First-principles data

With LC-ωPBE, we obtain for B2Bi2O7Zn (No. 32) (at the r2SCAN geometry) a calculated bandgap of 8.7 eV. Measurements on B2Bi2O7Zn (phase not stated) find a band gap of 3.03 eV.
With PBEsol-1/2, we obtain for Er2CdS4 (Fd-3m) (on the r2SCAN structure) (remark: 4f levels left out) a calculated bandgap of 2.6 eV. As measured, it has an optical gap of 1.8 eV (spinel, approximate, optical absorption).
With r2SCAN0, we obtain for rock-salt SeSr a calculated bandgap of 4.0 eV. Experimentally, it has a band gap of 3.81 eV (NaCl type, single crystal, 2 K, indirect, X conduction band to Γ valence band).
Calculations on IrSe2 (No. 62) (at the r2SCAN geometry) with HSE yield a calculated bandgap of 0.7 eV. As measured, it has an optical gap of 1.0 eV (300 K, direct, approximate).